First-principles data

α-cristobalite SiO2(101) with 4.9 single silanols per nm², band of the symmetric C-H stretch of CH3 bonded to Hf (one mode per cell) at the reacting site after the step O-H* + Hf(MeCp)2Me(OMe) → O-Hf(MeCp)Me(OMe)* + MeCpH, 1.6 nm² cell by GGA-PBEsol (remark: not checked against measurements; the product may have lower forms; rough, from few k-points) → infrared intensity per cell, sum of the two in-plane polarizations 5.2 km/mol